Simulation summary

[r2SCAN+rVV10] a free-standing (100) film of 6 cation layers cut from polar orthorhombic (Pca21) ZrO2, polar axis c, 1×2 cell, bare, doped with 2 Lu for Zr and 1 O vacancy per 51 Å² cell, dopants in the second cation layer (remark: this method missed its lab check; the doped film is only metastable; the doped film is only metastable with the dopants in the middle; includes a rearrangement of a face with the dopants in the middle): E_seg(Lu) vs. slab center, negative means segregation is favored = -0.099 eV per Lu
[PBEsol on r2SCAN geometries] hydroxylated monoclinic HfO2(001), with 7.6 bridging OH per nm², then modified (OH replaced by F: 5.7 per nm²), recoil ejection of HfF from the surface, kick along the outward normal to the group HfF as a whole with ligands that it shared with its neighbours, which has 4 Hf-O, 1 Hf-F and 1 F-Hf bonds to the surface and whose Hf lies 1.16 Å below the highest atom, 1.06 nm² cell at 0 K (remark: not checked against measurements): unrelaxed binding energy of HfF (cost of removal as a neutral unit, all atoms fixed) = 20.68 eV
[rev-vdW-DF2//r2SCAN+rVV10] SiH₂Cl₂ adsorbed on H-terminated 4H-SiC(0001̄), with one H on each top C atom, non-dissociative adsorption, θ = 1.02 nm⁻² (remark: not checked against measurements): E_ads (negative for stable adsorption) = -0.28 eV
[BEEF-vdW on rev-vdW-DF2 geometries] bare (111)-oriented nickel surface, ordered monolayer of the phosphonic acid C18H39O3P (R-PO(OH)2 → RPO3H* + ½ H2, R = octadecyl), packing density 4.81 molecules/nm², 1 per supercell (remark: this kind of calculation missed its lab check; such changes were mostly too negative): work function difference (coated minus uncoated) = -1.20 eV
[LDA] a CuInP2S6-type monolayer of AgBiP2Se6 in its polar form, the polar form is taken with its dipole pointing up, in an applied vertical field D/ε0, positive upward, atoms held fixed, steps are vacuum above minus below, without the applied field's own drop (remark: not checked against measurements): step in electrostatic potential at an applied E-field of 2 V nm⁻¹ = 1319.0 mV
[r2SCAN] In-Ga-Zn oxide (amorphous, 10:1:1 metal atomic ratio), O atom (bonded to 2 In and 1 Ga; 2.02 Å from the defect) at interstitial H (charge -1; as a hydroxyl; nearest metals Ga at 2.7 Å, Zn at 2.7 Å, In at 2.8 Å, In at 3.0 Å and In at 3.2 Å) (remark: such values missed their lab check; a learned potential made the glass; it may ionize in a larger cell; metals trap two of the electrons, and in HSE06 such forms are almost never as stable as charge +1; includes a lasting rearrangement of the glass): ¹⁷O QCC (C_Q) = 3.95 MHz, asymmetry parameter of the nuclear quadrupole interaction = 0.61
[TASK] vacant N site near the boundary between Si₃N₄ and GaN(11̄00), 1.6 Å into the GaN from interface 2, site bonded to 4 Ga (remark: one site in one model; the same calculation in HSE06 missed its lab check): defect effective U parameter centered on charge state +1 = 2.33 eV, defect effective U parameter centered on charge state 0 = 0.01 eV, defect effective U parameter centered on charge state -1 = 1.33 eV
[RPBE on rescaled rev-vdW-DF2 geometries] interstitial S in the subsurface of Si-terminated NbSi₂(101̄2), 1.0 S/nm², most stable site at depth ≤ 2.15 Å (remark: the same calculation in rev-vdW-DF2 missed its lab check on pure metals; a host atom moved far off its site; metastable, as a structure with a displaced host atom lies over 1 eV lower): absorption energy E_abs (S from gaseous H₂S minus H₂, negative values exothermic) = 3.41 eV, energy relative to the S adatom = 5.07 eV
[G₀W₀@r2SCAN + r2SCAN+rVV10 relaxation energies] monoclinic As2Se3 (P21/c), Rh on As's site, on the 4e site with 3 Se neighbours at a mean 2.42 Å (remark: less sure for a partly filled d or f shell; not converged with the cell's size; not checked against measurements): acceptor ionization energy (0/−) = 1.56 eV
[PBEsol on HSE06 geometries] sapphire (aluminum oxide), platinum-on-aluminum substitution, charge +2, spin 1/2, about C1 symmetry, nucleus: O with 3 Al at 1.92 to 2.11 Å and 1 Pt at 1.95 Å, 1.95 Å from the atom with the most spin: isotropic hyperfine interaction with the oxygen-17 nucleus = -1.30 MHz, axial component of the ¹⁷O hyperfine tensor, (A∥ − A_iso)/2 = -8.53 MHz, ¹⁷O nuclear quadrupole coupling e²Qq/h = -5.37 MHz, ∫(ρ↑ − ρ↓) dV over the atom's Voronoi cell = 0.048 electrons
[optB88-vdW on rev-vdW-DF2 geometries] bare (100)-oriented copper surface, ordered monolayer of the alcohol C8H18O (R-OH → RO* + ½ H2, R = octyl), packing density 4.51 molecules/nm², 2 per supercell (remark: not checked against measurements): per-molecule reaction energy ΔE_r (from the uncoated surface and gaseous reactant, ΔE_r < 0 favorable) = -1.34 eV
[RPBE//r2SCAN+rVV10] α-cristobalite SiO₂(101) surface with 4.9 single silanol groups/nm², reaction O-AlEt2* + H → O-AlEt* + C2H6 (ligand's removal by a hydrogen atom; following O-H* + AlEt3 → O-AlEt2* + C2H6; the grafted Al is bonded to one O and one OH of the surface), periodic cell with a 1.63 nm² cross section (remark: not checked against measurements): energy of adsorption of the unreacted species (exothermic taken as negative) = 0.06 eV, reaction energy after byproduct desorption, relative to the separated reactants = -1.48 eV, relative energy of the adsorbed product state before desorption (separated reactants = 0) = -1.31 eV, energy change on desorption of the product molecule (adsorbed → gas) = -0.17 eV
[r2SCAN ΔSCF on r2SCAN+rVV10 geometries] bare (110)-oriented molybdenum surface, C atom (bonded to 3 H and N; C-N 1.45 Å) of intact adsorbed Mo(NMe2)4, surface coverage 0.89 nm⁻² (remark: its lab check passed, but had no case like this; partly dissociated, with a bond stretched by over 18%; the hole is probably overscreened in this small cell; a charge-transfer final state, so the main line may lie higher): E_B(C 1s) (E_F = 0, calibrated to one experimental line) = 286.44 eV
[r2SCAN] gallium impurity at the (101̄1)[12̄10] symmetric tilt boundary in hexagonal close-packed ruthenium, substituted for Ru where the boundary is most open, one solute atom per 0.66 nm² of grain boundary (remark: this method missed its lab check): segregation energy relative to a substitutional site in bulk Ru (negative = favorable segregation) = -0.03 eV
[RPBE on r2SCAN+rVV10 geometries] a shorted capacitor of polar (Pca21) HfO2 (001) between Re(0001) electrodes, 8 cation planes thick, hcp Re strained to fit the film, abrupt single-domain model, polarization counted from cubic fluorite (remark: the same calculation in HSE06 missed its lab check; the electrode is strained by up to 5.3%): Schottky barrier for electrons Φ_Bn (P away from the contact) = 1.36 eV, electron SBH at the interface on the head side of the polarization vector = 2.64 eV, depth of the valence-band maximum below the electrode Fermi level (P away from the interface) = 3.28 eV, hole barrier height for polarization directed toward the interface = 2.00 eV
[LAK on r2SCAN+rVV10 geometries] WSe₂ (2H polytype, P63/mmc) containing 6.7×10²⁰ Mn atoms per cm³ on 4.17% of its W lattice sites, 3D bulk layered phase, charge-neutral ordered dopants, undoped r2SCAN+rVV10 cell, mm2 dopant site, no spin-orbit (remark: not checked against measurements; another form is close in energy, and other methods may prefer it): energy of the electron valley a fraction 0.25 from K toward H, referenced to the CBM, undoped host = 0.263 eV, change upon doping in the energy offset from the CBM of the conduction valley at fractional position 0.25 on the path from K to H = -0.017 eV, energy depth of the K valence valley under the valence band edge, undoped host = 0.222 eV